gaseous IrCp(CO)2, name: dicarbonyl(cyclopentadienyl)iridium / G0W0@ωB97X-D3(BJ)//ωB97X-D3(BJ) (remark: not checked against measurements) / IE of occupied level 13, numbered from the top with degenerate levels merged: 18.3 eV / IE of occupied level 14, numbered from the top with degenerate levels merged: 18.5 eV / IE of occupied level 15, numbered from the top with degenerate levels merged: 18.7 eV / IE of occupied level 16, numbered from the top with degenerate levels merged: 19.0 eV / IE of occupied level 17, numbered from the top with degenerate levels merged: 23.3 eV / IE of occupied level 18, numbered from the top with degenerate levels merged: 27.8 eV
gaseous SiH3(NiPr2), name: (diisopropylamino)silane (DIPAS) / G0W0@ωB97X-D3(BJ)//ωB97X-D3(BJ) / IE of occupied level 13, numbered from the top with degenerate levels merged: 16.4 eV / IE of occupied level 14, numbered from the top with degenerate levels merged: 17.3 eV / IE of occupied level 15, numbered from the top with degenerate levels merged: 19.0 eV / IE of occupied level 16, numbered from the top with degenerate levels merged: 20.0 eV
gaseous MnH(CO)2, name: dicarbonylhydridomanganese / G0W0@ωB97X-D3(BJ)//ωB97X-D3(BJ) (remark: not checked against measurements; a ground state's spin is unsure) / IE of occupied level 13, numbered from the top with degenerate levels merged: 19.6 eV / IE of occupied level 14, numbered from the top with degenerate levels merged: 35.4 eV
gaseous Hf(NMe2)3(NEtMe), name: tris(dimethylamido)(ethylmethylamido)hafnium / G0W0@ωB97X-D3(BJ)//ωB97X-D3(BJ) (remark: not checked against measurements) / IE of occupied level 13, numbered from the top with degenerate levels merged: 15.1 eV / IE of occupied level 14, numbered from the top with degenerate levels merged: 15.3 eV / IE of occupied level 15, numbered from the top with degenerate levels merged: 15.5 eV / IE of occupied level 16, numbered from the top with degenerate levels merged: 15.7 eV / IE of occupied level 17, numbered from the top with degenerate levels merged: 15.7 eV / IE of occupied level 18, numbered from the top with degenerate levels merged: 19.4 eV
gaseous ZrCl4(OMe2), name: tetrachloro(dimethyl ether)zirconium / G0W0@ωB97X-D3(BJ)//ωB97X-D3(BJ) (remark: not checked against measurements) / IE of occupied level 13, numbered from the top with degenerate levels merged: 15.4 eV / IE of occupied level 14, numbered from the top with degenerate levels merged: 17.6 eV / IE of occupied level 15, numbered from the top with degenerate levels merged: 17.8 eV / IE of occupied level 16, numbered from the top with degenerate levels merged: 22.7 eV / IE of occupied level 17, numbered from the top with degenerate levels merged: 24.1 eV / IE of occupied level 18, numbered from the top with degenerate levels merged: 24.5 eV
gaseous Pd(OH)(Me-amd), name: (N,N'-dimethylacetamidinato)(hydroxo)palladium / G0W0@ωB97X-D3(BJ)//ωB97X-D3(BJ) (remark: not checked against measurements) / IE of occupied level 13, numbered from the top with degenerate levels merged: 14.7 eV / IE of occupied level 14, numbered from the top with degenerate levels merged: 14.8 eV / IE of occupied level 15, numbered from the top with degenerate levels merged: 15.1 eV / IE of occupied level 16, numbered from the top with degenerate levels merged: 16.0 eV / IE of occupied level 17, numbered from the top with degenerate levels merged: 16.7 eV / IE of occupied level 18, numbered from the top with degenerate levels merged: 17.7 eV
gaseous PtCp2, name: bis(cyclopentadienyl)platinum / G0W0@ωB97X-D3(BJ)//ωB97X-D3(BJ) (remark: not checked against measurements) / IE of occupied level 13, numbered from the top with degenerate levels merged: 14.0 eV / IE of occupied level 14, numbered from the top with degenerate levels merged: 14.7 eV / IE of occupied level 15, numbered from the top with degenerate levels merged: 17.3 eV / IE of occupied level 16, numbered from the top with degenerate levels merged: 17.8 eV / IE of occupied level 17, numbered from the top with degenerate levels merged: 22.0 eV / IE of occupied level 18, numbered from the top with degenerate levels merged: 22.6 eV
gaseous SiEtF2, name: ethyldifluorosilicon / G0W0@ωB97X-D3(BJ)//ωB97X-D3(BJ) (remark: not checked against measurements) / IE of occupied level 13, numbered from the top with degenerate levels merged: 19.0 eV / IE of occupied level 14, numbered from the top with degenerate levels merged: 21.2 eV / IE of occupied level 15, numbered from the top with degenerate levels merged: 24.8 eV / IE of occupied level 16, numbered from the top with degenerate levels merged: 37.0 eV / IE of occupied level 17, numbered from the top with degenerate levels merged: 37.5 eV